formula	space group	system	measured	theory	result
CuCsSi2	P4_2/mmc	-	-	HSE06	density 2.084 g/cm³; mean distance to the nearest neighbour 2.626 Å; lattice constant a 6.499 Å; lattice constant c 9.529 Å; mean distance from the Si site to its first shell of neighbours 2.064 Å
ordered Na0.5Li0.5AlO2	R-3m	1 + 1 superlattice	-	r2SCAN	density 3.547 g/cm³; mean distance to the nearest neighbour 1.993 Å; lattice constant a 2.829 Å; lattice constant c 29.96 Å; mean distance from Li to its 6 nearest neighbours 2.113 Å; mean distance from Na to its 6 nearest neighbours 2.313 Å
ordered GeSe0.5Te0.5	I-42d	-	-	r2SCAN	density 4.818 g/cm³; mean distance to the nearest neighbour 2.716 Å; lattice constant a 5.629 Å; lattice constant c 15.31 Å; mean distance from the Ge site to its 4 nearest neighbours 2.766 Å
PtSe2	Fd-3m	-	PtSe2 (P-3m1): density 9.53 g/cm³	r2SCAN	density 8.180 g/cm³; mean distance to the nearest neighbour 2.514 Å; lattice constant a 10.47 Å; mean distance from the Se site to its 3 nearest neighbours 2.514 Å
PbMgCs2Se3S	Cm	-	-	HSE06	density 4.717 g/cm³; mean distance to the nearest neighbour 2.816 Å; lattice constant a 7.111 Å; lattice constant b 12.15 Å; lattice constant c 7.185 Å; β of the conventional cell 119.6 °
Li4WTa5	Cmmm	-	-	r2SCAN	density 10.73 g/cm³; mean distance to the nearest neighbour 2.738 Å; lattice constant a 4.672 Å; lattice constant b 15.84 Å; lattice constant c 4.669 Å; mean distance from Ta to its 8 nearest neighbours 2.826 Å
In2LiPtTi2	P-6m2	-	-	r2SCAN	density 8.389 g/cm³; mean distance to the nearest neighbour 2.709 Å; lattice constant a 4.599 Å; lattice constant c 5.698 Å; mean distance from the Li site to its 11 nearest neighbours 2.890 Å
Zn3Mg2Ca	P4/mmm	-	-	r2SCAN	density 4.042 g/cm³; mean distance to the nearest neighbour 2.877 Å; lattice constant a 3.415 Å; lattice constant c 10.04 Å; mean distance from the Zn site to its first shell of neighbours 3.090 Å
AuAs	P21/m	-	-	PBEsol	density 12.17 g/cm³; mean distance to the nearest neighbour 2.637 Å; lattice constant a 4.044 Å; lattice constant b 3.555 Å; lattice constant c 5.333 Å; β of the conventional cell 104.6 °
TiBa2S2Te2	I4/mmm	-	-	r2SCAN	density 5.132 g/cm³; mean distance to the nearest neighbour 2.812 Å; lattice constant a 4.892 Å; lattice constant c 17.35 Å; mean distance from the Ti site to its 4 nearest neighbours 2.446 Å
ordered Mg0.5Cd0.5Te	P-4m2	-	-	r2SCAN	density 4.721 g/cm³; mean distance to the nearest neighbour 2.807 Å; lattice constant a 4.611 Å; lattice constant c 6.482 Å; mean distance from the Te site to its 4 nearest neighbours 2.818 Å
CuIrSc	Cmcm	-	-	r2SCAN	density 10.43 g/cm³; mean distance to the nearest neighbour 2.610 Å; lattice constant a 4.181 Å; lattice constant b 9.142 Å; lattice constant c 5.012 Å; mean distance from the Sc site to its 15 nearest neighbours 3.028 Å
In3Al2N2Sb3	R3m	-	-	r2SCAN	density 5.420 g/cm³; mean distance to the nearest neighbour 2.353 Å; lattice constant a 4.073 Å; lattice constant c 50.65 Å; mean distance from the Sb site to its 4 nearest neighbours 2.667 Å
RhCa3Sr	Pm-3m	-	-	r2SCAN	density 2.857 g/cm³; mean distance to the nearest neighbour 3.061 Å; lattice constant a 5.653 Å; mean distance from the Rh site to its 6 nearest neighbours 2.826 Å
Cd3Sn2SeTe4	R-3m	-	-	rVV10	density 6.473 g/cm³; mean distance to the nearest neighbour 3.075 Å; lattice constant a 4.402 Å; lattice constant c 53.38 Å; mean distance from the Cd site to its 3 nearest neighbours 3.074 Å
ZnTi3	I4/mmm	-	-	r2SCAN	density 5.400 g/cm³; mean distance to the nearest neighbour 2.776 Å; lattice constant a 3.925 Å; lattice constant c 8.341 Å; mean distance from the Zn site to its 12 nearest neighbours 2.834 Å
KRbSe	P4_2/mmc	-	-	r2SCAN	density 2.759 g/cm³; mean distance to the nearest neighbour 3.414 Å; lattice constant a 5.577 Å; lattice constant c 7.877 Å; mean distance from the Se site to its 8 nearest neighbours 3.414 Å
CuZnSn2O6	R3	-	-	PBEsol	density 6.777 g/cm³; mean distance to the nearest neighbour 2.037 Å; lattice constant a 5.300 Å; lattice constant c 13.97 Å; mean distance from the Cu site to its 6 nearest neighbours 2.115 Å
ScLaO2	R-3m	-	-	PBEsol	density 4.709 g/cm³; mean distance to the nearest neighbour 2.093 Å; lattice constant a 3.806 Å; lattice constant c 18.21 Å; mean distance from the La site to its 6 nearest neighbours 2.438 Å
CuZn2AlS4	I-42m	-	-	r2SCAN	density 3.826 g/cm³; mean distance to the nearest neighbour 2.287 Å; lattice constant a 5.342 Å; lattice constant c 10.63 Å; mean distance from the Al site to its 4 nearest neighbours 2.265 Å
Ti5Ru	Cmmm	-	-	r2SCAN	density 5.798 g/cm³; mean distance to the nearest neighbour 2.658 Å; lattice constant a 4.524 Å; lattice constant b 13.94 Å; lattice constant c 3.092 Å; mean distance from the Ti site to its first shell of neighbours 2.959 Å
CsRbAu2Cl2F4	Cm	-	-	r2SCAN	density 4.915 g/cm³; mean distance to the nearest neighbour 2.252 Å; lattice constant a 9.852 Å; lattice constant b 6.388 Å; lattice constant c 8.858 Å; β of the conventional cell 113.0 °
ordered Zr0.2Ti0.8C	I4/m	-	-	r2SCAN	density 5.285 g/cm³; mean distance to the nearest neighbour 2.155 Å; lattice constant a 6.976 Å; lattice constant c 4.425 Å; mean distance from the Zr site to its 6 nearest neighbours 2.247 Å
ScPtCo4	F-43m	-	-	r2SCAN	density 10.18 g/cm³; mean distance to the nearest neighbour 2.520 Å; lattice constant a 6.771 Å; mean distance from the Pt site to its 16 nearest neighbours 2.840 Å